We ran DFT-HSE06 on interstitially incorporated H close to where an amorphous Al2O3 film meets bixbyite-phase In2O3(001) (2.6 Å deep on the bixbyite In2O3 side of interface 2, +1 charge state bonded to 1 O, -1 charge state bonded to 1 In) (remark: one site in one model; one charge is only metastable; this method missed its lab check; includes rebonding) and found that its vertical level above valence band of bixbyite In2O3 (charge 0 to +1) is 0.39 eV, its relaxation energy after the vertical transition (charge 0 to +1) is 5.04 eV and its mass-weighted displacement ΔQ between the charge states (+1/0) is 8.2 amu^½ Å.